Calculated properties

r2SCAN-D4//ωB97X-D3(BJ) run on gas-phase electron-impact dissociative ionization e + IrO4 → IrO3⁺ + O + 2e (remark: not checked against measurements) finished: thermochemical threshold energy at 0 K = 13.52 eV
r2SCAN on r2SCAN+rVV10 geometries run on amorphous SiO2 with one OH group to six Si (modelled as Si36O75H6), reaction Si-OH + HF → Si-F + H2O of one molecule with one Si-OH bond, at one 1.62 Å bond picked for a low transition state, with the attacked Si bonded to 4 O, and the leaving O to 1 H and 1 Si at an angle of 118° to the bond (remark: the same calculation in r2SCAN+rVV10 missed its lab check on reaction energies; the glass is a bond-switching model) finished: reaction energy (from the free gas and the empty glass, with the by-product removed to the gas, negative if favourable) = -0.34 eV
a collision-limit estimate on ωB97M(2)//PBE0-D3(BJ) run on gas-phase reaction AlCl2 → AlCl + Cl (remark: not checked against measurements) finished: log10 of an upper bound on the high-pressure rate constant in s⁻¹ (200 °C) = -15.9, log10 of an upper bound on the high-pressure rate constant in s⁻¹ (300 °C) = -10.5, log10 of an upper bound on the high-pressure rate constant in s⁻¹ (400 °C) = -6.7
RPBE on r2SCAN geometries run on W2C (P-31m), Ag on W's site (remark: not checked against measurements) finished: solution energy (against bulk Ag and bulk W) = 2.47 eV
DFT-r2SCAN run on polar orthorhombic (Pca21) Hf0.5Zr0.5O2 with Ca on 3.12% of the cation sites and compensating vacancies on 1.56% of the O sites, (111) film, 0% epitaxial strain, one Zr16Hf15CaO63 SQS supercell (remark: not checked against measurements) finished: mean static permittivity (at fixed strain) = 23.8, static permittivity normal to the film (at fixed strain) = 24.1, mean optical permittivity = 4.81, static permittivity along the long axis a (at fixed strain) = 20.5, static permittivity along b (at fixed strain) = 25.3, static permittivity along the polar axis c (at fixed strain) = 25.5
DFT-r2SCAN run on the Σ7 (111) twist grain boundary in fcc Al finished: shortest Al-Al distance = 2.65 Å
DFT-PBEsol run on fully passivated Ge(100)-2×1 with one OH on each dimer atom along one side of the row and one H on each along the other, band of the bend of GeH bonded to three Ge (2 modes per cell) at the reacting site before the step O-H* + Hf(NMe2)4 → O-Hf(NMe2)3* + HNMe2, slab model with a cell area of 1.3 nm² (remark: not checked against measurements; rough, from few k-points) finished: infrared intensity (per cell, summed over both in-plane directions) = 1100 km/mol
DFT-r2SCAN run on a Si dangling bond (backed by three Si) near the interface of Al2O3 on Si(001), 0.9 Å into the Si from interface 1, the upper (001) face of Si against Al2O3, total charge 0, reaction: Si-H + H′2 → Si-H′ + HH′ (remark: one path at one site in one model; more than one step, with one saddle converged; the same calculation in HSE06 missed its lab check) finished: energy of the transition state relative to the neutral passivated site alone and H2 in the gas = 1.94 eV
CCSD(T)//ωB97X-D3(BJ) run on the gas-phase dissociative ionization e⁻ + LuOCl → LuCl + O⁺ + 2 e⁻ (remark: not checked against measurements) finished: thermochemical threshold energy at 0 K = 18.95 eV
rev-vdW-DF2 run on cyclo[CH2CH2CH2CH2CH]* on Si-terminated Mo3Si(110) (remark: this method missed its lab check) finished: formation energy (against CH4(g) and H2(g)) = 3.19 eV
DFT-r2SCAN run on polar orthorhombic (Pca21) ZrO2 with Bi on 12.5% of the cation sites and compensating vacancies on 3.12% of the O sites, stress-free, one Zr28Bi4O62 SQS, most favourable unconstrained ferroelectric reversal path identified in a cell of 32 f.u. (remark: not checked against measurements) finished: switching barrier = 68.2 meV per formula unit
DD-PBE0 run on Cl interstitial in 1:4:1 (In:Ga:Zn) amorphous In-Ga-Zn oxide, at a site where it rests at charge -1 as a chloride ion, with Cl bonded to Ga at 2.29 Å, Fermi level at the conduction band minimum, against ½Cl2 (remark: a learned potential made the glass; not checked against measurements; one site in one model) finished: formation energy (charge -1) = -1.24 eV
harmonic free energies on RPBE//rev-vdW-DF2 run on an adlayer of PF3 on Al-terminated RuAl(100), 1.07 nm² cell (remark: not checked against measurements; rough, and ignores reactions) finished: equilibrium coverage (200 °C, under 10 Pa of PF3) = 0.9 per nm², equilibrium coverage (300 °C, under 10 Pa of PF3) = 0.0 per nm², equilibrium coverage (400 °C, under 10 Pa of PF3) = 0.0 per nm²
transition-state theory on ωB97M-V//PBE0-D3(BJ) run on the gas-phase reaction InH2Et → InH3 + C2H4 (remark: not checked against measurements) finished: log10 of the high-pressure rate constant in s⁻¹ (200 °C) = -4.0, log10 of the high-pressure rate constant in s⁻¹ (300 °C) = -1.1, log10 of the high-pressure rate constant in s⁻¹ (400 °C) = 1.0
r2SCAN+rVV10 run on α-cristobalite SiO2(101) with 4.9 single silanols per nm², reaction O-SiMe3* + AlMe3 → O-AlMe2* + SiMe4 (inhibitor's displacement; following O-H* + SiMe3(NMe2) → O-SiMe3* + HNMe2; the grafted Si is bonded to one O of the surface), 1.63 nm² cell finished: Bader charge of the reacting O atom at the transition state = -1.71 e, Bader charge of the reacting Si atom at the transition state = 2.85 e, Bader charge of the reacting Al atom at the transition state = 2.43 e, Bader charge of the reacting C atom at the transition state = -0.75 e
DFT-HSE06 run on AsGaIn≡As• centre near the interface of Al2O3 on As-terminated In0.5Ga0.5As(001), In0.5Ga0.5As side of interface 2 with Al2O3 (lower In0.5Ga0.5As(001) face, As-terminated), distance 1.3 Å (remark: one site in one model; shallow levels aren't counted) finished: stable charge across the gap of In0.5Ga0.5As = -1 e